First-principles data

At the GGA-PBEsol level, MgZnHgTe3 [Imm2] (+1% biaxial strain in the (001) plane) shows a computed band gap of 0.72 eV.
At the LDA level, Bi2Sb2S3Te3 [Cm] (+2% biaxial strain in the (010) plane) shows a computed band gap of 0.49 eV.